Computed values

Compound  Case  Method  Remark  Summed infrared intensity of their stretches (after the step, field normal to the surface) [km/mol]
H–Si(100)(2×1) with one Si–H bond per dimer atom  those unreacted Si-H bonds that were held in place (4 per cell) around the step Si-H* + RuCp2 → Si-Ru(C5H5)* + CpH, cell area 1.2 nm²  finite-field PBEsol  not checked against measurements; the product may have lower forms; each bond is taken as a local mode  36
amorphous InGaZnO₄ with 6.9 OH/nm²  those unreacted O-H bonds that were held in place (6 per cell) around the step O-H* + SiMe3(NMe2) → O-SiMe3* + HNMe2, cell area 1.2 nm²  finite-field PBEsol  not checked against measurements; one small patch, and a learned potential made the glass; the product may have lower forms; each bond is taken as a local mode  91